| Formula | Space group | Case | Functional | Result | experiment |
|---|---|---|---|---|---|
| Pd2NCl | P-4m2 | - | DFT (PBEsol) | wavenumber of the lowest-lying optical phonon at the Brillouin zone centre (negative if imaginary) 114.8 1/cm | - |
| W2MoSi6 | C222 | +3% biaxial strain in the (001) plane | PET-OMAD-S (machine-learned potential) | wavenumber of the lowest-lying optical phonon at the Brillouin zone centre (negative if imaginary) 138.4 1/cm | - |
| Na2BaNCl | P4/mmm | - | PET-OMat-S (machine-learned potential) | wavenumber of the lowest-lying optical phonon at the Brillouin zone centre (negative if imaginary) -28.05 1/cm | - |
| defect chalcopyrite CdGa2Se4 | - | - | DFT (PBE) | wavenumber of the lowest-lying optical phonon at the Brillouin zone centre (negative if imaginary) 62.53 1/cm; relative permittivity εr (electronic contribution, averaged over directions) 7.441; static refractive index n(0) averaged over directions 2.728 | electronic permittivity 6.2 (along c) |